First-principles data

| crystal | symmetry | functional | maximum ρλ over the transport axes [×10⁻¹⁶ Ω m²] |
|---|---|---|---|
| Al8Cu4Er | I4/mmm, no. 139 | r2SCAN meta-GGA | 18.0 |